Crystal  Space group  Method  MLIP-relaxed volume [A^3/atom]  Formation energy after relaxation with a machine-learned potential only [eV/atom]  ML-predicted energy above hull at the ML-relaxed geometry [meV per atom]
trigonal AlGeSbO6  #149  a learned potential, which relaxed it where DFT didn't  9.68  -2.172  142
hexagonal CsPtSb  #194  a learned potential, which relaxed it where DFT didn't  33.53  -0.315  146
cubic PbSnAsSe  #216  a learned potential, which relaxed it where DFT didn't  25.45  -0.221  86
KPtCu  P63/mmc  a learned potential, which relaxed it where DFT didn't  23.96  0.312  423